## gas-phase abstraction from Pt(CH<sub>3</sub>)<sub>2</sub>(CO)<sub>2</sub> by atomic hydrogen to form Pt(CH<sub>2</sub>)(CH<sub>3</sub>)(CO)<sub>2</sub> and H<sub>2</sub>
PW6B95-D3(BJ)//ωB97X-D3(BJ) results
remark: the same calculation in ωB97M-V missed its lab check on activation energies
activation enthalpy at 298 K (from separated reactants, doublet path): 19.9 kJ/mol

## gas-phase reaction HfCpCl3 + cyclo[CH2SiH2CH2SiH2] → Hf(CH2SiH2CH2SiH2Cl)CpCl2, second reactant: a molecular model of a carbosilane ring of two Si; surface modeled: a low-k organosilicate
ωB97M-V//ωB97X-D3(BJ) results
remark: not checked against measurements; another of the model's groups binds in the highest saddle, which may lie too low
activation enthalpy at 298 K (from separated reactants, singlet path): 117.4 kJ/mol

## gas-phase reaction Zr(vinyl)4 → ZrH(vinyl)3 + C2H2
CCSD(T)//ωB97M-V results
remark: not checked against measurements; the saddle lies below the separated products
activation enthalpy at 298 K (one step): 153.4 kJ/mol

## gas-phase reaction Ga(dmap) + H2O → Ga(OH) + Hdmap, dmap: 1-dimethylamino-2-propoxo
r2SCAN-D4//PBE0-D3(BJ) results
remark: not checked against measurements; the saddle lies below the separated products; the reactants first form a complex; the barrier from the reactants' complex may be much higher
activation enthalpy at 298 K (one step, from separated reactants): -26.9 kJ/mol

## gas-phase ligand exchange between MoF<sub>6</sub> and Si<sub>2</sub>H<sub>6</sub> to form MoHF<sub>5</sub> and SiH<sub>3</sub>SiH<sub>2</sub>F
ωB97M-V//ωB97X-D3(BJ) results
remark: not checked against measurements
activation enthalpy at 298 K (from separated reactants, singlet path): 88.0 kJ/mol

## gas-phase reaction WCl5 + B(OH)(OSiH3)2 → W(OB(OSiH3)2)Cl4 + HCl, second reactant: a molecular model of boron's hydroxyl; surface modeled: silica
PW6B95-D3(BJ)//ωB97X-D3(BJ) results
remark: not checked against measurements; strong spin-orbit coupling is left out
activation enthalpy at 298 K (from separated reactants, doublet path): 13.9 kJ/mol

## gas-phase reaction Ru(CH2CHCH2)2(cod) → Ru(cod) + CH2CHCH2CH2CHCH2, cod: 1,5-cyclooctadiene
optB88-vdW//PBE0-D3(BJ) results
remark: the same calculation in ωB97M-V missed its lab check on main-group barriers; the saddle lies below the separated products
activation enthalpy at 298 K (one step): 232.4 kJ/mol

## the gas-phase reaction Sc(OEt)3 → ScH(OEt)2 + MeCHO
PBE0-D3(BJ) results
remark: not checked against measurements; the saddle lies below the separated products
activation enthalpy at 298 K (one step): 153.3 kJ/mol
activation entropy at 298 K and 1 bar (one step): -24 J/(mol K)

## gas-phase reaction Zr(tBu)(OMe)3 → ZrH(OMe)3 + Me2C=CH2
PBE0-D3(BJ) results
remark: not checked against measurements
activation enthalpy at 298 K (one step): 135.5 kJ/mol
activation entropy at 298 K and 1 bar (one step): -5 J/(mol K)

## gas-phase ligand exchange Nb((CH3)3CN)(N(CH3)2)3 + SiH2Cl2 → Nb((CH3)3CN)(N(CH3)2)2Cl + SiH2ClN(CH3)2
r2SCAN-D4//ωB97X-D3(BJ) results
remark: not checked against measurements
activation enthalpy at 298 K (from separated reactants, singlet path): 1.5 kJ/mol

## gas-phase reaction WO2F2 + NH3 → WO2F(NH2) + HF
ωB97M-V//PBE0-D3(BJ) results
remark: not checked against measurements; the barrier from the reactants' complex may be much higher
activation enthalpy at 298 K (one step, from separated reactants): 31.8 kJ/mol
Gibbs energy of activation at 298 K and 1 bar (one step, from separated reactants): 75 kJ/mol
Gibbs energy of activation at 500 K and 1 bar (one step, from separated reactants): 105 kJ/mol
Gibbs energy of activation at 700 K and 1 bar (one step, from separated reactants): 135 kJ/mol

## the gas-phase ligand exchange Al(CH3CH(CH3)O)(CH3)2 + Si2H6 → AlH(CH3CH(CH3)O)(CH3) + CH3SiH2SiH3
r2SCAN-D4//ωB97X-D3(BJ) results
remark: not checked against measurements
activation enthalpy at 298 K (from separated reactants, singlet path): 85.8 kJ/mol

## gas-phase reaction Sn(OEt)4 + H2S → Sn(OEt)3(SH) + EtOH
PBE0-D3(BJ) results
remark: not checked against measurements; the barrier from the reactants' complex may be much higher
activation enthalpy at 298 K (one step, from separated reactants): -10.9 kJ/mol
activation entropy at 298 K and 1 bar (one step, from separated reactants): -167 J/(mol K)

## gas-phase reaction Hf(OMe)4 → HfH(OMe)3 + HCHO
r2SCAN-D4//PBE0-D3(BJ) results
remark: not checked against measurements; the saddle lies below the separated products
activation enthalpy at 298 K (one step): 231.5 kJ/mol

## silylation channel of the gas-phase Zn(CH<sub>3</sub>)<sub>2</sub> + SiH<sub>4</sub> reaction leading to Zn(SiH<sub>3</sub>)(CH<sub>3</sub>) + CH<sub>4</sub>
PBE0-D3(BJ)//ωB97X-D3(BJ) results
remark: not checked against measurements
activation enthalpy at 298 K (from separated reactants, singlet path): 158.3 kJ/mol

## gas-phase reaction SiHMe(OEt)2 → SiHMe(OH)(OEt) + C2H4
ωB97M-V//PBE0-D3(BJ) results
remark: not checked against measurements
activation enthalpy at 298 K (one step): 262.3 kJ/mol
Gibbs energy of activation at 298 K and 1 bar (one step): 262 kJ/mol
Gibbs energy of activation at 500 K and 1 bar (one step): 262 kJ/mol
Gibbs energy of activation at 700 K and 1 bar (one step): 261 kJ/mol

## the gas-phase protolysis MoOCl4 + HCOOH → MoO(HCOO)Cl3 + HCl
PBE0-D3(BJ)//ωB97X-D3(BJ) results
remark: the same calculation in ωB97M-V missed its lab check on activation energies; the saddle lies below the separated products
activation enthalpy at 298 K (from separated reactants, singlet path): -2.8 kJ/mol

## gas-phase reaction Al(tBu)3 + H2O → Al(tBu)2(OH) + isobutane
PBE0-D3(BJ) results
remark: not checked against measurements; the reactants first form a complex; the barrier from the reactants' complex may be much higher
activation enthalpy at 298 K (one step, from separated reactants): -26.1 kJ/mol
activation entropy at 298 K and 1 bar (one step, from separated reactants): -161 J/(mol K)

## gas-phase reaction SiCl3N(C(CH3)(NCH(CH3)2))(CH(CH3)2) → CH3CH(CH3)NC(CH3)NC(CH3)CH3 + SiHCl3
PBE0-D3(BJ) results
remark: the same calculation in ωB97M-V missed its lab check on main-group barriers
activation enthalpy at 298 K (one step): 212.0 kJ/mol
activation entropy at 298 K and 1 bar (one step): -7 J/(mol K)

## gas-phase reaction Ti(NEt2)(OMe)3 → Ti(NHEt)(OMe)3 + C2H4
r2SCAN-D4//PBE0-D3(BJ) results
remark: not checked against measurements
activation enthalpy at 298 K (one step): 261.6 kJ/mol

## gas-phase reaction MgEt2 + H2O → MgEt(OH) + C2H6
CCSD(T)//PBE0-D3(BJ) results
remark: not checked against measurements; the reactants first form a complex; the barrier from the reactants' complex may be much higher
activation enthalpy at 298 K (one step, from separated reactants): -36.3 kJ/mol

## gas-phase reaction InH2(NH2) → InH + NH3
r2SCAN-D4//PBE0-D3(BJ) results
remark: not checked against measurements
activation enthalpy at 298 K (one step): 189.6 kJ/mol

## gas-phase ligand exchange between MoOF<sub>4</sub> and Si<sub>2</sub>H<sub>6</sub> to form MoH(O)F<sub>3</sub> and SiH<sub>3</sub>SiH<sub>2</sub>F
PW6B95-D3(BJ)//ωB97X-D3(BJ) (ωB97X-V for some structures) results
remark: not checked against measurements
activation enthalpy at 298 K (from separated reactants, singlet path): 72.0 kJ/mol

## gas-phase reaction HfCl3(OiPr) → HfCl3(OH) + propene
ωB97M-V//PBE0-D3(BJ) results
remark: not checked against measurements
activation enthalpy at 298 K (one step): 233.8 kJ/mol
Gibbs energy of activation at 298 K and 1 bar (one step): 233 kJ/mol
Gibbs energy of activation at 500 K and 1 bar (one step): 232 kJ/mol
Gibbs energy of activation at 700 K and 1 bar (one step): 231 kJ/mol

## gas-phase reaction BiMe3 + H2O → BiMe2(OH) + CH4
PBE0-D3(BJ) results
remark: not checked against measurements; the barrier from the reactants' complex may be much higher
activation enthalpy at 298 K (one step, from separated reactants): 143.6 kJ/mol
activation entropy at 298 K and 1 bar (one step, from separated reactants): -141 J/(mol K)

## gas-phase reaction WCl4 + SiH4 → WHCl3 + SiH3Cl
PBE0-D3(BJ) results
remark: not checked against measurements; oxidative addition wasn't searched
activation enthalpy at 298 K (one step, from separated reactants): 64.2 kJ/mol
activation entropy at 298 K and 1 bar (one step, from separated reactants): -135 J/(mol K)

## gas-phase reaction Hf(vinyl)(NMe2)3 → HfH(NMe2)3 + C2H2
CCSD(T)//PBE0-D3(BJ) results
remark: not checked against measurements
activation enthalpy at 298 K (one step): 195.6 kJ/mol

## gas-phase reaction Hf(NEtMe)4 → HfH(NEtMe)3 + MeN=CHMe
PBE0-D3(BJ) results
remark: not checked against measurements; the saddle lies below the separated products
activation enthalpy at 298 K (one step): 168.2 kJ/mol
activation entropy at 298 K and 1 bar (one step): -12 J/(mol K)

## gas-phase reaction WF6 + SiH(OSiH3)3 → WHF5 + SiF(OSiH3)3, second reactant: a molecular model of a hydride; surface modeled: silica
PBE0-D3(BJ)//ωB97X-D3(BJ) results
remark: not checked against measurements
activation enthalpy at 298 K (from separated reactants, singlet path): 89.6 kJ/mol

## the gas-phase oxidative addition RhCl(PF3)2 + NH3 → RhH(NH2)Cl(PF3)2
r2SCAN-D4//ωB97X-D3(BJ) results
remark: the same calculation in ωB97M-V missed its lab check on activation energies
activation enthalpy at 298 K (from separated reactants, singlet path): 22.1 kJ/mol

## bimolecular gas-phase insertion step SiH<sub>2</sub> + SiHCl<sub>3</sub> → SiH<sub>2</sub>ClSiHCl<sub>2</sub>
ωB97M-V//ωB97X-D3(BJ) results
remark: this method missed its lab check on activation energies
activation enthalpy at 298 K (from separated reactants, singlet path): -17.6 kJ/mol

## gas-phase reaction Al(CH3)Br2 → AlBr + CH3Br
r2SCAN+rVV10//PBE0-D3(BJ) results
remark: the same calculation in ωB97M-V missed its lab check on main-group barriers
activation enthalpy at 298 K (one step): 395.2 kJ/mol